First-principles data

Within HSE06 hybrid DFT, an Ag-on-Zr substitution in monoclinic ZrO₂ (charge 0, spin 1/2, about C1 symmetry, nucleus: Zr with 7 O at 2.05 to 2.29 Å, 2.12 Å from the atom with the most spin) (remark: a lower, rearranged state exists) is found to have a quadrupole coupling eQVzz/h of ⁹¹Zr of -17.3 MHz, a field-gradient asymmetry η of 0.70, a net spin on the atom (in its Voronoi cell) of -0.008 electrons, a net s spin on the atom (in its PAW sphere) of -0.002 electrons, a net p spin on the atom (in its PAW sphere) of -0.001 electrons and a net d spin on the atom (in its PAW sphere) of -0.008 electrons. the dissociation of adsorbed CH₃CH₂I into adsorbed CH₃CHI and H on CH₂CHCH₂-precovered Mo(110) (2.7 CH₂CHCH₂ per nm²) (surface cell area 1.12 nm²) was studied in harmonic transition-state theory on rev-vdW-DF2 (remark: this method missed its lab check on clean surfaces' barriers; the barrier may be too high, as the path starts above the reactants' lowest state; any barrier to entering the layer is left out; may be too fast, as any rise to the separated fragments isn't counted; a reactant or product has no intact minimum; further bonds break past the saddle), where its log10 of the reaction probability per collision from the gas (300 °C, if the layer doesn't block it) equals -0.8. surface-bound Co(CH₃CH(CH₃)NC(CH₂)NCH(CH₃)CH₃) on CoSi₂ (110), Co/Si-terminated was studied in RPBE//rev-vdW-DF2 (remark: the same calculation in rev-vdW-DF2 missed its lab check), where its formation energy (against Co(s), CH4(g), NH3(g) and H2(g)) equals 8.60 eV. Within r2SCAN+rVV10, a single Y adatom on Ru(10-10) (remark: this method missed its lab check on metal adatoms; the slab's magnetism may be an artefact) is found to have an adsorption energy from the free atom (negative if bound) of -6.498 eV. An O atom (neighbours Zn at 1.91 Å (which has 4 O), In at 2.06 Å (5 O), In at 2.19 Å (4 O); 3.68 Å from the defect) at an O vacancy holding one H (charge -1; as H on metal; the missing O was bonded to 3 In and 1 Zn; nearest metals In at 1.9 Å, Zn at 2.2 Å, In at 2.3 Å, In at 2.5 Å and Ga at 3.2 Å) in In-Ga-Zn oxide (amorphous, 4:1:1 metal atomic ratio) was studied in LAK ΔSCF on r2SCAN geometries (remark: not checked against measurements; a learned potential made the glass; it may ionize in a larger cell; metals trap two of the electrons, and in HSE06 such forms are almost never as stable as charge +1; without the cell's charged background, about 0.2 eV higher per unit of positive charge), where its core-level O 1s binding-energy shift (relative to its element's mean in the defect-free film) equals -0.96 eV. Within r2SCAN on HSE06 geometries, the Si–Ga complex (Si_Al–Ga_Al) in theta-Al₂O₃ (charge 0, spin 1/2, on the Al site with 4 O at a mean 1.77 Å and the Al site with 4 O at a mean 1.77 Å, about C1 symmetry, nucleus: O with 1 Si at 1.72 Å and 3 Al at 1.99 to 2.13 Å, 1.72 Å from the atom with the most spin) (remark: this charge is never the stable one; in a test radical the isotropic part was over 25% off the all-electron value) is found to have an isotropic ¹⁷O hyperfine coupling a of -85.8 MHz and an axial ¹⁷O hyperfine coupling b (A∥ = a + 2b) of -7.23 MHz. Within CCSD(T)//ωB97X-D3(BJ), the electron-induced heterolytic cleavage AuCl(PF₃) → Au(PF₃)⁺ + Cl⁻ in the gas phase (remark: not checked against measurements) is found to have a thermochemical threshold energy at 0 K of 8.19 eV. Within r2SCAN with semicore states, an O atom (bonded to 3 In at 2.05 to 2.21 Å) in a-InZnO (In:Zn = 1:1) (pristine structure from quench run 7) (remark: such values missed their lab check; a learned potential made the glass) is found to have a quadrupole coupling C_Q of ¹⁷O of 5.15 MHz. Within HSE06-D3(BJ)//r2SCAN+rVV10, the reaction H2(g) + Cl* → H* + HCl(g) (exchange with a surface group; the molecule's H atom bonds to the surface group's Cl atom, and the rest of the molecule stays on the surface) at a surface In atom on otherwise clean InP(110) surface (H adsorbed on a neighbouring P atom, 1.47 nm² slab cell) (remark: not checked against measurements; that state lies past the path's highest saddle) is found to have an adsorption energy before reaction (negative if bound) of -0.16 eV. The reaction P-O + H2S → P-SH + H-O of one molecule with one P-O bond in borophosphosilicate glass with a 3:2:14 molar ratio of boron to phosphorus to silicon (model composition Si₂₈B₆P₄O₇₅) (one typical 1.57 Å bond, attacked P coordination: 4 O, leaving O coordination: 1 P + 1 Si, angle at leaving O: 123°, molecule adjacent, before reaction) was studied in r2SCAN+rVV10 (remark: the glass is a bond-switching model), where its Bader charge of the attacked P equals 3.77 e, its Bader charge of the leaving O equals -1.60 e, its Bader charge of the molecule's S equals 0.07 e and its Bader charge of the transferred H equals -0.05 e. Within r2SCAN+rVV10, the etch step (*Ge)2(*GeBr)GeBr + MeOH(g) → (*Ge)2(*GeBr)Ge(OCH3) + HBr(g) (MeOH replacing Br) on Ge(100)-(2×1), with one Br on each dimer atom (1.28 nm² cell) (remark: the saddle may be that of another motion) is found to have a zero-point correction to the activation barrier (from the adsorbed state) of -0.08 eV and a zero-point correction to the transition-state energy (relative to the separated reactants) of -0.07 eV. Within HSE06-D3(BJ)//r2SCAN+rVV10, the reaction O-H* + O-BH2* → (O)2BH* + H2 (later ligand exchange; following O-H* + BH3 → O-BH2* + H2; the grafted B is bonded to one O and one OH of the surface) on OH-covered a-SiO₂ with 4.1 OH sites per nm² (1.45 nm² supercell) (remark: not checked against measurements; one patch of a glass that a learned potential made) is found to have a reaction energy (to the separated products) of -0.82 eV, a reaction energy (to the adsorbed products, before desorption) of -0.91 eV and a desorption energy of the gaseous product of 0.10 eV. Within ωB97X-D3(BJ), the gas-phase proton-transfer reaction Sn(CH₃)₄ + CH₃OH → Sn(CH₃O)(CH₃)₃ + CH₄ is found to have a Sn-C distance (reacting bond in the first reactant) of 2.14 Å, a Sn-C Mayer bond order (reacting bond in the first reactant) of 1.02, a Hirshfeld charge on the Sn in the first reactant of 0.52 e, a H-O distance (reacting bond in the second reactant) of 0.96 Å and a H-O Mayer bond order (reacting bond in the second reactant) of 0.98. The reaction O-H* + InMe2(OiPr) → O-InMe(OiPr)* + CH4 (first ligand exchange) on hydroxylated bixbyite In2O3(111), with 3.4 bridging OH per nm² (1.78 nm² cell) was studied in transition-state theory on r2SCAN+rVV10 (remark: this method missed its lab check on barriers), where its log10 of the rate constant of crossing the barrier in s⁻¹ (from the adsorbed state, 100 °C) equals -5.7, its log10 of the rate constant of crossing the barrier in s⁻¹ (from the adsorbed state, 200 °C) equals -1.7, its log10 of the rate constant of crossing the barrier in s⁻¹ (from the adsorbed state, 300 °C) equals 1.0 and its log10 of the rate constant of crossing the barrier in s⁻¹ (from the adsorbed state, 400 °C) equals 2.8. Ir on Ga's site in zinc-blende GaAs [F-43m] (in its lowest form at each charge) was studied in HSE06 hybrid DFT (remark: the spin is unsure), where its change in formation energy at a hydrostatic volume change of -1.5% (charge -1, Fermi level at the valence band top) equals -7 meV, its change in formation energy at a hydrostatic volume change of +1.5% (charge -1, Fermi level at the valence band top) equals 7 meV, its change in formation energy at -2% biaxial strain in the (001) plane in the most favourable orientation (charge -1, Fermi level at the valence band top) equals -100 meV, its change in formation energy at +2% biaxial strain in the (001) plane in the most favourable orientation (charge -1, Fermi level at the valence band top) equals -133 meV, its change in formation energy at -1% strain under uniaxial stress along [110] in the most favourable orientation (charge -1, Fermi level at the valence band top) equals -63 meV and its change in formation energy at +1% strain under uniaxial stress along [110] in the most favourable orientation (charge -1, Fermi level at the valence band top) equals -32 meV. Within r2SCAN meta-GGA, interstitial Co in rutile GeO2 [P42/mnm] (in the lowest form on its migration path) (remark: a rival form or path lies close; not checked against measurements) is found to have a lowest principal value of the elastic dipole (positive if it expands the crystal) (charge +3, Fermi level at the valence band top) of 10.3 eV, a middle principal value of the elastic dipole (positive if it expands the crystal) (charge +3, Fermi level at the valence band top) of 15.6 eV and a highest principal value of the elastic dipole (positive if it expands the crystal) (charge +3, Fermi level at the valence band top) of 35.0 eV.